DFT results

[PBEsol] Hf4P (Pm-3m): enthalpy of formation = -0.2 eV/atom
[SevenNet-0 (machine-learned potential)] cubic Ca₂AgGa (Fm3̄m, #225): enthalpy of formation = -0.4 eV/atom
[r²SCAN] orthorhombic In₅AsP₂SO₂ (Pmm2, #25) (remark: doubtful: the cell and its end members may not have kept one structure): E_mix (ref. In₅As₃SO₂ and In₅P₃SO₂, both Pmm2) = 1.428 meV atom⁻¹
[OFR2] trigonal SrLaPt₂Sb₂ (P3̄m1, #164): D(E) averaged from about 0.2 eV below to about 0.2 eV above EF = 0.389 states/eV per atom
[r2SCAN+SOC] monoclinic SrYAgSe₃ (C2/m, #12) (remark: doubtful: it includes the strain energy of another functional's geometry): enthalpy of formation = -1.8 eV/atom
[PBEsol] VWCN (P3m1): ρ × λ (directional average) = 32.81 10⁻¹⁶ Ω m², in-plane ρ0 × λ (⊥ c) = 31.46 10⁻¹⁶ Ω m², ρλ along the c-axis = 35.88 10⁻¹⁶ Ω m², Hill-averaged Poisson ratio = 0.205, longitudinal sound velocity vl (polycrystalline) = 7.969 km/s, polycrystalline shear wave velocity = 4.852 km/s
[r2SCAN+D3(BJ)] ZrHf2S3Se3 (P3m1): calculated Eg^dir = 1.537 eV
[r²SCAN] NbMo2C2 (R-3m): phonon-limited in-plane resistivity ρab at 300 K = 22.33 μΩ-cm, c-axis ρe-ph at 300 K = 35.58 μΩ-cm, electron-phonon coupling strength λ = 0.778, average distance an electron travels between collisions at 300 K = 3.446 nm
[PBEsol] rhombohedral Co₂NiCu₃Sn₆ (R3̄, #148), pressure: 16 GPa: calculated energy gap = 0.0 eV
[r2SCAN+D3(BJ)] trigonal ZrVBr₆ (P3̄1m, #162) (remark: doubtful): directionally averaged hole effective mass (harmonic mean) = 9.129 m0
[r²SCAN] rhombohedral RbBaSrO₆Cl (R3m, #160): enthalpy of formation = -1.2 eV/atom
[PBEsol] cubic MgScCuZn (F4̄3m, #216): lowest Γ-point phonon frequency excluding acoustic modes (imaginary reported as negative) = 108.3 cm-1
[PBEsol] orthorhombic InAl₆P₇ (Imm2, #44): lowest Γ-point phonon frequency excluding acoustic modes (imaginary reported as negative) = 61.17 cm-1
[r²SCAN] tetragonal La₂Cr₂O₃Se₂ (I4/mmm, #139) (remark: not the ground state; without LO-TO splitting): highest Γ-point phonon frequency = 445 cm-1
[LDA] CuCrSe2 (R3m), at 15 GPa: net magnetization = 0.7 Bohr magnetons per atom
[PET-OMAD-S (machine-learned potential)] rhombohedral In₃Ga₂P₂Sb₃ (R3m, #160) (remark: without LO-TO splitting): highest Γ-point phonon frequency = 310 cm-1